First-principles data

When Ru on the Ir site (site 1 of 3) in Ir$_{3}$PtGe$_{4}$ (Pm, No. 6) (1 in 12) is calculated with GAM, the N(E) within ~0.4 eV of E$_{F}$ is 0.347 states/eV per atom. When Ni on the Fe site in Fe$_{2}$TiO$_{5}$ (C2/c, No. 15) (1 in 8) is calculated with r2SCAN+rVV10 (remark: doubtful: it includes the strain energy of another functional's geometry), the substitution energy E$_{sub}$ is 2.07 eV. We ran HISS on a Pd$_{4}$AuIn(100) slab (C2/m, No. 12) (12.6 Å film) and found that its N(E) within ~0.2 eV of E$_{F}$ is 0.241 states/eV per atom. We ran HSE06 on a nanosheet of ordered Hf$_{0.4}$Zr$_{0.6}$S$_{1.4}$Se$_{0.6}$ and found that its CBM depth below vacuum is 4.96 eV. We ran HSE06+D3(BJ) on Y on the Ti site in 1T-TiSe$_{2}$ (P-3m1, No. 164) (1 in 9) (remark: doubtful: it includes the strain energy of another functional's geometry) and found that its substitution energy E$_{sub}$ is -0.41 eV. When a neutral Te vacancy (site 2 of 2) in a sheet of Pt$_{3}$Se$_{4}$Te$_{2}$ (27-atom cell, from the pure elements) is calculated with r²SCAN, the ΔE$_{f}$ is 2.03 eV. We ran PBEsol on BaMnWO$_{6}$ (P312, No. 149) (remark: doubtful) and found that its electron effective mass m* is 3.38 mₑ. When a Nb$_{5}$VW$_{4}$(101) slab (P4/mmm, No. 123) (6.3 Å film) is calculated with MACE-MPA-0 (machine-learned potential), the surface energy is 3.06 J m-2. We ran r2SCAN+rVV10 on breyite (CaSiO$_{3}$) and found that its calculated max. energy gap near E$_{F}$ is 5.513 eV and its calculated E$_{LUMO}$ − E$_{HOMO}$ is 5.513 eV. When a neutral Mg-on-Nb antisite (6-fold site) in Mg$_{2}$Nb$_{2}$O$_{7}$ (P-1, No. 2) (44-atom cell, from the pure elements) is calculated with HSE06, the ΔE$_{f}$ is 8.39 eV. We ran vdW-DF3-opt2 on Sc$_{4}$AsS$_{2}$ (P2$_{1}$/m, No. 11) and found that its N(E) within ~0.4 eV of E$_{F}$ is 0.613 states/eV per atom. We ran MVS on a fcc Co(111) slab (8.0 Å film) and found that its work function is 5.10 eV. As measured, Co (fcc, Fm-3m) has a work function of 5 eV.